Computed values

Q: What does transition-state theory on optB88-vdW//r2SCAN+rVV10 give for MoCl5 adsorbed on a full inhibitor layer of N,N-dimethylaniline (bound by PhNMe2 → C8H10N* + ½ H2; 2.0 per nm²), less one molecule per cell, on bare W(110) (1.48 nm² cell) (remark: not checked against measurements; with estimated vibrations)?
A: The Arrhenius desorption activation energy of the intact molecule at 400 °C is 6.19 eV, the log10 of the first-order rate constant for molecular desorption in s⁻¹ at 250 °C is -41.0, the log10 of the first-order rate constant for molecular desorption in s⁻¹ at 400 °C is -27.7 and the log10 of the first-order rate constant for molecular desorption in s⁻¹ at 550 °C is -19.3.

Q: What does r2SCAN+rVV10 give for a slab model of the orthorhombic Pbcn HfO2 (001) surface (free-standing, 6 cation layers) (indices in the a, b, c = 4.9, 5.7, 5.2 Å setting, adsorbate-free) (remark: not checked against measurements)?
A: The effective coordination number (ECoN) of cation layer 1, counted from the surface (average of the two surfaces) is 4.6, the effective coordination number (ECoN) of cation layer 2, counted from the surface (average of the two surfaces) is 5.9 and the effective coordination number (ECoN) of cation layer 3, counted from the surface (average of the two surfaces) is 5.9.

Task: estimate the PBEsol ΔSCF on r2SCAN+rVV10 geometries result for a Si atom (bonded to F and 3 C) of intact adsorbed SiMe3F on bare Ru(0001) (coverage 0.99 per nm²) (remark: its lab check passed, but had no case like this; at best metastable, as a reacted form is lower; the hole is probably overscreened in this small cell).
Answer: Si 2p3/2 core-electron binding energy (CEBE) from E_F on a scale anchored to one measured line 101.31 eV

Q: What does DFT (r2SCAN) give for host-network oxygen near the interface of a-In3GaZn2O8 covered by a-Al2O3 (1.1 Å into the amorphous In3GaZn2O8 from interface 1, total charge +1, reaction: O-H → H on another O, sought towards the channel's middle) (remark: one path at one site in one model; may include a change elsewhere in the stack; not checked against measurements)?
A: The forward activation energy is 1.91 eV, the E_a,rev is 0.49 eV and the reaction energy ΔE_r (E_FS − E_IS) is 1.41 eV.